DFT results

YRu4P2 (P42/mnm), (001) surface, 9.4 Å film / r2SCAN / surface energy: 2.34 J/m2
(110) HfNH surface (F-43m, No. 216), 7.0 Å film / sX-LDA / electron affinity: 2.74 eV